Computed values

According to HSE06 on r²SCAN geometries, a Ga atom (neighbours O at 1.85, 1.87, 1.93 and 2.02 Å; H at 1.72 Å; nearest metal Ga at 2.89 Å; 1.72 Å from the defect) at interstitial H (charge -1; as H on metal; nearest metals Ga at 1.7 Å, In at 1.9 Å, Ga at 3.0 Å, Ga at 3.3 Å and In at 3.3 Å) in amorphous In-Ga-O with In:Ga = 1:2 (remark: such values missed their lab check; a learned potential made the glass; usually not the lowest form at this charge) has a ⁷¹Ga quadrupole coupling constant (C_Q) of -11.7 MHz and a η (EFG) of 0.09.
At the r²SCAN+rVV10 on rescaled rev-vdW-DF2 geometries level, a single Ta-for-Si substitution 0.4 Å under the terminating Sc plane of ScSi(010) (cell axes ordered c < a < b) (remark: the same calculation in rev-vdW-DF2 missed its lab check on pure metals; reference state: run without spin, though it may be magnetic) shows an E_seg (vs. equivalent site 5.4 Å deep, negative when this site is preferred) of -0.25 eV.
At the r2SCAN meta-GGA level, an interstitial platinum atom (Pt_{i}) in Al2MgO4 spinel in Fd-3m (remark: the spin is unsure; a lower state may be missing) shows a number of unpaired spins in charge state +2 of 0.0, a number of unpaired spins in charge state +1 of 1, a number of unpaired spins in charge state 0 of 0.0 and a local magnetic moment on the Pt atom in charge state +1, within its PAW sphere of 0.64 μ_B.
At the DD-RSH-CAM level, niobium at the barium position (Nb_{Ba}) in rhombohedral TiBaO3 (remark: less sure for a partly filled d or f shell) shows an ε(3+/2+) − Ev of 3.02 eV, an Ec − ε(3+/2+) of 2.17 eV, an ε(2+/+) − Ev of 3.94 eV and an Ec − ε(2+/+) of 1.25 eV.
According to rev-vdW-DF2, CoCp(CO)2 adsorbed on Co/Si-terminated CoSi(100) precovered with 2.6 N(CH3)2 per nm² (surface cell area 1.56 nm²) (remark: an adsorbed state may be short-lived) has a d(Co_ads–Si_surf), shortest of 2.40 Å, a minimum Co-Co bond length between adsorbate and surface of 2.61 Å, a d(C_ads–Co_surf), shortest of 1.78 Å, a r_max(Co–C), adsorbate-internal bonds of 2.16 Å, a d_max(C-C) within the adsorbate of 1.45 Å and a r_max(C–O), adsorbate-internal bonds of 1.19 Å.
According to ωB97X-D3(BJ), the initial complex formed between RuF5 and HBr in the gas phase before protolytic cleavage to RuBrF4 and HF (2S + 1 = 4) has a r(Ru–F) of the scissile bond of 1.84 Å, a Mayer bond order (MBO) of the Ru–F bond cleaved during the reaction of 0.83, a r(H–Br) of the scissile bond of 1.43 Å, a Mayer bond order (MBO) of the H–Br bond cleaved during the reaction of 0.94, a r(Ru–Br) for the bond made in the reaction of 2.64 Å and a Mayer bond order (MBO) of the Ru–Br bond created during the reaction of 0.53.
According to r²SCAN+rVV10//rev-vdW-DF2, the reaction Ti(CH2)* → Ti* + CH2* on Si/Ti-terminated Ti5Si3(0001) (remark: the same calculation in rev-vdW-DF2 missed its lab check; run without spin, with rev-vdW-DF2's change with spin added; the program warned about an electronic state; the saddle has no imaginary mode on a rigid slab) has a transition-state energy relative to the adsorbed reactant of 0.06 eV.
At the HSE06 hybrid DFT level, the scandium–vacancy complex (Sc_{Hf}–V_{O}) in ordered Hf0.5Zr0.5O2 in Pc (on the O sublattice with 2 Hf and 2 Zr neighbours, average bond length 2.19 Å, total magnetization 1 μB for q = 0 and 0 μB for q = -1, in a metastable structure at q = 0) shows a configuration coordinate displacement ΔQ for the 0/-1 transition of 2.41 amu^½ Å and a maximum atomic displacement between charge states 0 and -1 of 0.11 Å.
At the GGA-PBEsol level, anatase-type TiO2 with Ti-site co-doping by 1 Er and 1 Ta per 16 formula units (space group P1, fully optimized lattice, most stable atomic arrangement found, axes referred to ideal anatase with a ≤ b) (remark: the same calculation in r2SCAN+rVV10 missed its lab check; the cell is polar, so this may be a frozen ferroelectric's response) shows a wavenumber of the soft transverse optical phonon polarised along a of 224 cm⁻¹, a soft-mode frequency (E ∥ b) of 222 cm⁻¹, a wavenumber of the soft transverse optical phonon polarised along c of 293 cm⁻¹, a fractional soft-mode contribution to ε_ion along a of 0.30, a b-axis soft-mode contribution normalized to the b-axis ionic dielectric constant of 0.45 and a fraction of the c-axis ionic permittivity due to the soft mode of 0.14.
According to r2SCAN meta-GGA, one impact of a neutral 50 eV Ar atom on silicon (100) (clean p(2×2) buckled-dimer starting surface, added chlorine coverage 10.2 nm⁻²) (normally incident, offset 0.1 Å from the centre of the widest interatomic gap at the top, straight-line path 0.29 Å from the Cl 1.1 Å below the top and 0.60 Å from the Si 3.0 Å below the top, Ts = 0 K) (remark: not checked against measurements; the slab is thin for this impact; not converged with the k-mesh; one trajectory, not a mean) has a net energy change of the relaxed slab plus any departed species at rest, relative to the pristine slab and the free projectile of 11.27 eV.
At the r2SCAN meta-GGA level, a Ga atom (bonded to 4 O; 3.86 Å from the defect) at interstitial H (charge -1; as H on metal; nearest metals Ga at 1.6 Å, Zn at 2.0 Å, Ga at 3.1 Å, Zn at 3.1 Å and Zn at 3.2 Å) in amorphous Ga-Zn-O with Ga:Zn = 5:1 (remark: such values missed their lab check; a learned potential made the glass; usually not the lowest form at this charge; includes a lasting rearrangement of the glass) shows a ⁷¹Ga quadrupole coupling constant (C_Q) of 22.7 MHz and a η (EFG) of 0.74.
According to r2SCAN meta-GGA, W5Si3 in I4/mcm (W5Si3-type structure, in tension along [001], other stresses relaxed) (remark: past the first instability in r2SCAN) has a lateral strain normal to both the tensile axis and [100] at 22.5% elongation of -4.4 %, a lateral strain normal to both the tensile axis and [100] at 25% elongation of -4.7 %, a lateral strain normal to both the tensile axis and [100] at 27.5% elongation of -5.0 %, a lateral strain normal to both the tensile axis and [100] at 30% elongation of -5.3 %, a lateral strain normal to both the tensile axis and [100] at 32.5% elongation of -5.6 % and a lateral strain normal to both the tensile axis and [100] at 35% elongation of -5.8 %.
At the RPBE//rev-vdW-DF2 level, CH3CH2OH* → CH3CH2O* + H*, Ru(0001), 3.1 Me-amd nm⁻² precoverage (1.59 nm² cell, Me-amd: N,N'-dimethylacetamidinate) (remark: it binds differently on the clean surface; the clean surface's cell may differ in width) shows a transition-state destabilization relative to the clean surface, both energies referenced to the gas (positive = less stable) of 1.10 eV.
According to r²SCAN with half a core hole, an O atom (neighbours Zn at 1.98 Å (which has 4 O), In at 2.15 Å (4 O), In at 2.20 Å (5 O), In at 2.42 Å (6 O)) in low-density a-InGaZnO4 (ρ = 5.24 g/cm³) (quenched configuration 5, free of defects, after an energy-lowering rearrangement, broadening width 1 eV, measured ZnO peak used as the energy calibration standard) (remark: such values missed their lab check; a learned potential made the glass) has a photon energy at which the O K-edge absorption cross section first reaches 0.25 Mb of 531.10 eV, an O K-edge absorption centroid position in the 528–548 eV window of 538.32 eV, an O K-edge XAS peak position (1st of 3 peaks) of 532.6 eV, an energy of the 2nd of 3 peaks in the O K-edge XANES of 537.0 eV and an O K-edge photoabsorption peak location (no. 3 of 3) of 542.7 eV.
At the r2SCAN meta-GGA level, an O atom (bonded to 3 Ga; 3.41 Å from the defect) at interstitial H (charge +1; as a hydroxyl; nearest metals Ga at 2.2 Å, Ga at 2.5 Å, In at 2.6 Å, Ga at 2.8 Å and Ga at 3.0 Å) in amorphous In-Ga-O with In:Ga = 1:5 (remark: such values missed their lab check; a learned potential made the glass) shows a nuclear quadrupole coupling constant C_Q of ¹⁷O of 4.68 MHz and a η (EFG) of 0.57.
At the r2SCAN meta-GGA level, near-interfacial O_i defect in an a-ZrO2/a-Al2O3 stack (a-Al2O3 side, 4.9 Å from interface 1, nearest neighbors 2 Al and 1 O (q = +2), 4 Al (q = -2)) (remark: one site in one model; includes a wider rearrangement of the stack; not converged with the cell's size; the same calculation in HSE06 missed its lab check) shows an effective Hubbard correlation energy U of the defect at charge 0 of 1.11 eV and an effective Hubbard correlation energy U of the defect at charge -1 of -0.14 eV.
At the HSE06 hybrid DFT level, a Ga dangling bond (backed by three N) with added SH near the interface of Al2SiO5 on GaN(0001) (0.8 Å from the Al2SiO5/Ga-face GaN(0001) interface (interface 1), on the GaN side) (remark: one site in one model; a lower structure may be missing; the passivant also bonds to other atoms; a nearby site is lower; a lower state of another sort isn't counted; includes a wider rearrangement of the stack; its depth differs with its charge; this method missed its lab check) shows an Et − Ev (+2/0), GaN of 1.87 eV.
At the rev-vdW-DF2//r²SCAN+rVV10 level, the reaction Ti* + 4 F* + 4 SiI4(g) → Ti vacancy + TiI4(g) + 4 SiFI3(g) at a top Ti atom (originally bonded to 4 O and 2 F) on anatase TiO2(101) fluorinated to 10.3 F per nm² (1.16 nm² surface cell) (remark: r2SCAN+rVV10 missed its lab check on which materials etch) shows an overall ΔE per removed atom of 2.07 eV.
At the PBEsol + non-self-consistent spin-orbit coupling on rescaled r²SCAN geometries level, an unsupported 0.85-nm-thick nanosheet with (01-12) faces, made of trigonal Al3Pt2 in P-3m1 (number of atomic layers: 12, T: 300 K, transport axis: [2-1-10]) (remark: not checked against measurements) shows a ballistic conductance per unit width of 5.53 G₀/nm, a ballistic Landauer conductance per cross-sectional area G/A of 0.507 ×10¹⁵ S/m², a ballistic G/A as a fraction of the bulk value of 1.06 and a σ/σ_bulk in the constant relaxation time approximation with τ = τ_bulk of 0.665.
According to optB88-vdW//rev-vdW-DF2, the loss of one O atom from adsorbed MoO2I to the Mo(110) surface, leaving MoOI* and O*, at an oxygen precoverage of 6.2 atoms per nm² (surface cell area 1.12 nm²) (remark: this method puts whole depositions too far uphill; the layer rearranges into a higher form than its reference, and a lower one may exist) has an energy of reaction with all species adsorbed separately of -0.53 eV.
At the HSE06 hybrid DFT level, niobium at the silicon position (Nb_{Si}) in zinc-blende Si0.5Ge0.5 (an ordered alloy, charge 0, spin 1/2, about D2d symmetry, nucleus: Si with 4 Ge at 2.39 to 2.40 Å, 7.85 Å from the atom with the most spin, mean of 8 alike) (remark: the isotropic part lacks core polarization) shows a ²⁹Si a_iso of -0.73 MHz and an anisotropic HF interaction constant b for ²⁹Si (defined by A∥ = a + 2b) of 0.09 MHz.
According to r²SCAN molecular dynamics, the recoil ejection of Br from the surface of bare p(2×2) buckled-dimer (100) surface of germanium modified by adding 3.1 HBr per square nanometer (3.901 eV primary knock-on atom Br in the topmost position, 1 Br–Ge bond to the slab, directed along the normal toward vacuum, 1.28 nm² cell, 0 K, one simulation) has a displacement of Br along the outward surface normal after 18.39 fs of 0.54 Å, a displacement of Br along the outward surface normal after 38.19 fs of 1.04 Å, a displacement of Br along the outward surface normal after 62.39 fs of 1.54 Å, a displacement of Br along the outward surface normal after 93.19 fs of 2.03 Å and a displacement of Br along the outward surface normal after 132.79 fs of 2.52 Å.
According to r²SCAN+rVV10, one Ar atom in SiN:H (Si-rich, amorphous, H content 13 at.%, model Si52N56H16) (at one cell's bottleneck, in a ring of 6 Si and 4 N atoms, centred 1.83 Å from the nearest atom of the undisturbed glass, closest contact Ar to N 2.42 Å, at the transition state) (remark: the glass is a bond-switching model) has a Bader topological charge of Ar of -0.11 e, a maximum atomic displacement of the glass of 0.62 Å and a distortion energy of the glass matrix of 1.42 eV.
At the harmonic transition-state theory on optB88-vdW//rev-vdW-DF2 level, the reaction Si2H6* → 2 SiH3* on Si-terminated TaSi2(10-12) precovered with 9.2 Cl per nm² (1.53 nm² cell) (remark: the same calculation in rev-vdW-DF2 missed its lab check on clean surfaces' barriers; the surface itself rearranges; the layer rearranges into a lower form than its reference; it may split as it lands; the layer has a lower arrangement that the search missed; counts from the reactant's rearranged layer; the top may be too high, as its layer is in a higher form than the reactant's; may include a further rebuilding of the surface; the layer is metastable; only an estimate, as no saddle converged) shows a log10 kf(200 °C) in s⁻¹ of -21.8, a log10 kf(300 °C) in s⁻¹ of -16.4 and a log10 kf(400 °C) in s⁻¹ of -12.6.
At the LAK on r²SCAN geometries level, the F-43m AlAs host with zinc incorporated at 1.56% of the aluminum lattice positions (3.4×10²⁰ cm⁻³) (neutral dopants in a periodic supercell, undoped r2SCAN lattice parameters, without SOC) (remark: not checked against measurements) shows a height of the valence-band maximum (VBM) above the Fermi energy of 0.086 eV and a depth of the Fermi level below the CBM of 2.196 eV.
According to rev-vdW-DF2, dicobalt hexacarbonyl tert-butylacetylene adsorbed on clean Ta(110) (coverage 0.81 per nm², reacted: split into Co2C12H9O6 (on Ta) and H (on Ta), 1 C-H bond opened) (remark: the same calculation in r2SCAN+rVV10 missed its lab check; other products may be lower) has a reactive chemisorption energy, gas-phase reference (negative = exothermic) of -11.54 eV.
According to HSE06 hybrid DFT, V_Ga near the interface of SiO2 on the polar faces of Al0.25Ga0.75N (IF 1, metal-face (0001) Al0.25Ga0.75N against SiO2, depth 5.8 Å in Al0.25Ga0.75N, NN: 4 N) (remark: one site in one model; this method missed its lab check) has a one third of the trace of the 14N hyperfine tensor A, atom with the most spin, charge state -2 of 37.7 MHz.
According to PBE0-D3(BJ)/SMD//B3LYP-D4, the aqueous oxidation of the Ge-Si bond of Ge(OH)2-Si on an edge of a ten-atom cage cut from silicon and capped with H, as on a (100) face, with Si elsewhere (a cluster model of SiGe) by peracetic acid (3 further explicit waters, etchant at 1 mol/L, an alternative to the lowest path found, multistep oxidation) (remark: this method missed its lab check; ωB97M-V's barriers for Ge and SiGe are far above those from measured etch rates) has an activation free energy at 25 °C (largest rise from the reactants or any earlier minimum) of 83.7 kJ/mol.
At the r2SCAN meta-GGA level, near-interfacial O_i defect in an a-HfO2/a-In2O3 stack (on the amorphous In2O3 side of interface 2 at 2.9 Å, 1 Hf + 2 In neighbours in the +1 state and 4 In in the -2 state) (remark: one site in one model; the glass itself may hold the carrier; the defect moves or rebonds away from this site; the same calculation in HSE06 missed its lab check) shows an ε(+2/0) − E_VBM, a-In2O3 of 0.52 eV.
According to DLPNO-CCSD(T)/CBS//B3LYP-D4 plus ωB97M-V/SMD solvation, the aqueous cleavage of the Si-N bond of SiF3-NHCH3 (a cluster model of SiCN) by HF with H3O⁺ (3 further explicit waters, etchant at 1 mol/L, its parts already together, associative path) (remark: this method missed its lab check; ωB97M-V's Si-N barriers are far below those from measured etch rates) has an activation free energy at 25 °C (largest rise from the reactants or any earlier minimum) of 74.9 kJ/mol and a common logarithm of the transition-state theory (TST) rate per bond per second with 1 molar pre-associated etchant at 25 °C of -0.3.
According to G0W0@ωB97X-D3(BJ)//ωB97X-D3(BJ), gaseous Si(CH2SiMe3)(OMe)3 (name: trimethoxy(trimethylsilylmethyl)silane) has an ionisation energy of occupied level 13, counted from the highest, degenerate levels grouped of 14.4 eV, an ionisation energy of occupied level 14, counted from the highest, degenerate levels grouped of 15.0 eV, an ionisation energy of occupied level 15, counted from the highest, degenerate levels grouped of 15.3 eV, an ionisation energy of occupied level 16, counted from the highest, degenerate levels grouped of 15.5 eV, an ionisation energy of occupied level 17, counted from the highest, degenerate levels grouped of 15.6 eV and an ionisation energy of occupied level 18, counted from the highest, degenerate levels grouped of 15.9 eV.
According to RPBE//rev-vdW-DF2, the step AlI3* → AlI2* + I* on I-precovered IrAl(110) (Al/Ir termination, 4.9 I nm⁻²) (surface cell area 1.02 nm²) (remark: the reactant is unbound in this method, so this means little) has a transition-state energy relative to the adsorbed reactant of 0.54 eV.